formula  theory  remark  result
hexagonal neodymium oxide (0001)/orthorhombic phosphorus(010) junction  r2SCAN+rVV10  -  work per unit area to separate the interface into two free surfaces 0.403 J/m^2; shortest nearest-neighbor distance across the interface 2.93 Å; interface dipole -0.0543 eV
orthorhombic calcium titanate (100)/monoclinic strontium metaniobate (010) junction, lattice match 2  r2SCAN+rVV10  -  work per unit area to separate the interface into two free surfaces 1.86 J/m^2; shortest nearest-neighbor distance across the interface 1.87 Å; interface dipole 0.244 eV
cubic tantalum carbide (100)/marcasite-type nickel diantimonide (101) junction  r2SCAN+rVV10  -  work per unit area to separate the interface into two free surfaces 1.13 J/m^2; shortest nearest-neighbor distance across the interface 2.46 Å; contact potential difference (CPD) -1.00 eV
rutile-type iridium oxide (110)/cubic sodium fluoride (100) junction  r2SCAN+rVV10  this method failed a lab check: work of separation  work per unit area to separate the interface into two free surfaces 1.06 J/m^2
cubic germanium(110)/orthorhombic calcium orthostannate (101) junction  r2SCAN+rVV10  -  work per unit area to separate the interface into two free surfaces 1.12 J/m^2; shortest nearest-neighbor distance across the interface 1.83 Å; interface dipole 1.76 eV
R-3m PtCoO2(0001) on Cmcm CaPtO3(110)  r2SCAN+rVV10  this method failed a lab check: work of separation  work per unit area to separate the interface into two free surfaces 4.18 J/m^2
α-Al(111)/trigonal samarium oxysulfide (0001) junction, lattice match 2  r2SCAN+rVV10  this method failed a lab check: work of separation  work per unit area to separate the interface into two free surfaces 0.900 J/m^2
Fm-3m Li2Te(111) on F-43m ZnSe(111)A, fit 2  r2SCAN+rVV10  -  work per unit area to separate the interface into two free surfaces 0.540 J/m^2; shortest nearest-neighbor distance across the interface 2.59 Å; interface dipole -1.09 eV